Simulation summary

[SCAN] gallium aluminum phosphide (GaAlP₂) [P-4m2], at 2 GPa: me* = 0.41 m₀
[G0W0+BSE] CS₂ [Cmce], at 4 GPa: ground-state direct-exciton binding energy = 0.976 eV, real part of the complex refractive index at 589 nm with excitonic effects = 2.216
[GGA-PBEsol] intermetallic TaNbAu₈Ag₂ [P4/mmm]: N(E) within ~0.4 eV of EF = 0.464 states/eV per atom
[r²SCAN] Cu₃AsS₄ [Pmc2₁]: crystal density = 4.481 g cm⁻³, mean nearest-neighbour distance = 2.257 Å, lattice parameter a = 7.119 Å, cell parameter along the b axis = 6.206 Å, cell length c = 6.605 Å [observed: Cu3AsS4 (enargite, Pmn21): density 4.4 g/cm³ (specific gravity)]
[HSE06@PBE] ZnHfS3 [R-3], at 6 GPa: calculated smallest valence-to-conduction band gap at the same k-point = 2.644 eV
[r2SCAN+rVV10] barium palladium selenide (Ba₂PdSe) [R-3m]: heat of formation = -1.37 eV/atom
[BEEF-vdW] Sb₂Se₅ [C2/m] (remark: doubtful: it includes the strain energy of another functional's geometry): heat of formation = -0.07 eV/atom
[GGA-PBEsol] monoclinic Y₂O₃ [C2/m], at 20 GPa: E_onset (α = 10 μm⁻¹) = 5.030 eV, reflectivity at 589 nm = 14.31 %, 589 nm refractive index = 2.217, extinction coefficient at 589 nm = 0.000, 193 nm refractive index = 2.862, extinction coefficient at 193 nm = 0.738 [observed: Y2O3 (B, C2/m) at ambient pressure: refractive index 1.97 (at 589 nm)]
[PET-OMat-S (machine-learned potential)] nickel copper selenide (Ni₄CuSe₈) [F-43m]: vL (polycrystal) = 3.793 km/s, polycrystalline transverse sound velocity = 1.888 km/s, Debye temperature from elastic wave velocities = 234.0 K
[mBEEF] intermetallic MgZrPd₂ [Cmmm], under biaxial strain of +1.5% in the (100) plane: N(E) within ~0.2 eV of EF = 0.634 states/eV per atom
[LDA] MnCoHfSi2 [I-4m2]: C33 = 307.7 GPa, C44 = 101.8 GPa, νH = 0.316, vL (polycrystal) = 6.070 km/s, polycrystalline transverse sound velocity = 3.148 km/s, Debye temperature from elastic wave velocities = 445.5 K
[PBEsol+DMFT] epsilon-Ti2N [P42/mnm], -1.5% uniaxial strain along [001]: calculated energy band gap = 0.00 eV
[r²SCAN] barium strontium hafnium oxide (Ba₂SrHf₃O₉) [Cmmm] (remark: doubtful: it includes the strain energy of another functional's geometry): heat of formation = -3.74 eV/atom
[GGA-PBEsol] intermetallic Ag₇Ga₂ [P-3m1], uniaxial strain ε = +2% along [0001]: volume per atom = 16.6 Å3/atom
[GGA-PBEsol] chromium vanadium zinc nitride (CrV₂ZnN) [P4/mmm] (remark: doubtful): net magnetic moment μ = 0.07 μ_B/atom
[r²SCAN] lithium zirconium rhodium germanide (LiZrRhGe) [F-43m]: C44 = 96.93 GPa, νH = 0.297, vL (polycrystal) = 5.621 km/s, polycrystalline transverse sound velocity = 3.020 km/s, Debye temperature from elastic wave velocities = 406.0 K